tetragonal MgCd4Se2Te3 in I-4m2
functional: MS-B86bl
V/N: 32 Å³ per atom